Simulation summary

crystal  symmetry  case  method  remark  surface energy σ [J/m²]
Cu3Ge  Fm-3m  (110) surface  DFT-r2SCAN  -  1.0
Fe3RbTe3(100) slab  P21/m, no. 11  -  DFT-r2SCAN  -  0.2
KTaSb2O6  Pmm2  (120) surface  DFT-r2SCAN  -  0.7
Cd2Cs4GeSiTe8(110) slab  P-42m, no. 111  -  r2SCAN+rVV10  -  0.3
chalcopyrite magnesium silicon arsenide(103) slab  I-42d, no. 122  -  DFT-r2SCAN  -  0.9
B4HfLu(10-13) slab  P6/mmm, no. 191  -  DFT-r2SCAN  -  3.0
Ca2InIr3(01-15) slab  R-3m, no. 166  -  DFT-r2SCAN  -  1.3
Bi2Cs2NbO12RbV2(31-2) slab  C2/c, no. 15  -  DFT-PBEsol  -  0.4
GdAu3O6  C2/c  (11-3) surface  DFT-r2SCAN  may be polar  1.1
BBe2Ga3O8(0001) slab  R3, no. 146  -  DFT-r2SCAN  -  1.4
NbNi(111) slab  Fd-3m, no. 227  spin polarisation off  DFT-r2SCAN  -  2.5
BiInO3  Pnma  (100) surface  DFT-r2SCAN  -  0.8
CoMn4N5(001) slab  I4/m, no. 87  -  DFT-r2SCAN  -  1.0
cubic spinel zinc thioaluminate(111) slab  -  -  DFT-r2SCAN  -  0.7
Cs3PO4  Pnma  (210) surface  DFT-r2SCAN  -  0.3
lithium magnesium orthosilicate(112) slab  I-4, no. 82  -  DFT-r2SCAN  -  1.4
As4PdSe8Tl2(011) slab  P-1, no. 2  -  r2SCAN+rVV10  -  0.2
six-layer hexagonal barium ruthenate(11-22) slab  -  -  DFT-r2SCAN  -  1.2
InN2Y(01-11) slab  P3m1, no. 156  -  DFT-r2SCAN  may be polar  1.4
Pt6Si5(103) slab  P21/m, no. 11  -  DFT-r2SCAN  -  1.6
B6Ta2Zr(10-13) slab  P6/mmm, no. 191  -  DFT-r2SCAN  -  2.0
LaO4Sr2Tl(211) slab  P4/mmm, no. 123  -  DFT-r2SCAN  perhaps lowered by a distortion  0.2
Ba2FeSbO6  Fm-3m  (110) surface  r2SCAN+U  -  1.3
LiBa2SrGaP2H2S  Pmm2  (103) surface  DFT-r2SCAN  may be polar  0.6